| Formula | Symmetry | Theory | Formation energy from the elements [eV atom⁻¹] |
|---|---|---|---|
| InAl2P2N | I-4m2 | DFT (PBEsol) | -0.48 |